Simulation summary

We ran r2SCAN on TcThRbN₄ (space group P2₁/m) and found that its computed band gap is 2.35 eV.
We ran r2SCAN on CuNi₄La₂P₃ (space group P4̄m2) and found that its plasma frequency is 3.17 eV, its rms Fermi velocity is 3.57 ×10⁵ m/s, its resistivity times mean free path is 18.6 ×10⁻¹⁶ Ω m², its lowest plasma frequency is 1.69 eV, its highest plasma frequency is 3.70 eV and its resistivity times mean free path along best axis is 13.8 ×10⁻¹⁶ Ω m².
We ran r2SCAN on SnNaKF₆ (space group Pna2₁) and found that its mean Bader basin volume (K) is 19.4 Å³, its mean Bader basin volume (Na) is 8.2 Å³, its mean Bader basin volume (Sn) is 9.3 Å³ and its mean Bader basin volume (F) is 16.9 Å³.
When Sn₃ZnBa₂ (space group Fmmm) is calculated with r2SCAN, the density is 5.74 g/cm³.
We ran r2SCAN on Ir₂MgLa₂ (space group C2/c) and found that its wavelength (dip in reflectance) is 520 nm and its reflectance (dip in reflectance) is 47 %.
We ran r²SCAN+U on Cu₃YBa₂O₆F (space group Pmmm) and found that its mean Bader basin volume (Ba) is 22.6 Å³, its mean Bader basin volume (Y) is 11.9 Å³, its mean Bader basin volume (Cu) is 11.0 Å³, its mean Bader basin volume (O) is 12.6 Å³ and its mean Bader basin volume (F) is 12.6 Å³.
When Hf₂SbSe₂ (space group R3̄m) is calculated with r²SCAN+rVV10, the quadrupole coupling size (Sb) is 50.9 MHz, the highest NQR line (Sb) is 15.3 MHz and the field gradient Vzz (Se) is 0.00 ×10²¹ V/m².
When SnGa₃Cu₄Ca₂ (space group P4̄m2) is calculated with r2SCAN, the electrons per atom (filled shells, Sn 5s) is 1.4, the band centre from the Fermi level (filled shells, Sn 5s) is -7.66 eV, the electrons per atom (filled shells, Sn 5p) is 3.2 and the band centre from the Fermi level (filled shells, Sn 5p) is -3.24 eV.